Crystal; Space group; System; Theory; Remark; Result
α-Al₂O₃; R3̄c, #167; Er substituting for Al (Er(Al)); DD-RSH-CAM; "the carriers may be the host's own; a charge may not be stable; the host's gap may be too wide; 4f levels left out"; "transition level above valence band (+2/+1) 0.72 eV; transition level below conduction band (+2/+1) 9.26 eV"
anatase TiO₂; I4₁/amd, #141; Co substituting for Ti (Co(Ti)), global-minimum configuration found for each charge state; HSE06; not checked against measurements; "transition level above valence band (-1/-2) 2.38 eV; pressure coefficient of the transition level's height above the valence band (-1/-2) 23 meV/GPa; pressure coefficient of the transition level's depth below the conduction band (-1/-2) -24 meV/GPa"
O1 Zn1; -; Re substituting for Zn (Re(Zn)); r2SCAN with HSE06 band edges; "spin-orbit coupling matters here, and is left out; less sure for a partly filled d or f shell; a charge may not be stable; an unsure finite-size correction; the host's gap may be too narrow"; "transition level above valence band (+4/+3) 0.16 eV; transition level below conduction band (+4/+3) 2.38 eV"
molybdenite (MoS₂); P6₃/mmc, #194; Y substituting for Mo (Y(Mo)); HSE06 + a hydrogenic model with r2SCAN's band mass; not checked against measurements; "transition level above valence band (0/-1) 0.09 eV; transition level below conduction band (0/-1) 1.36 eV"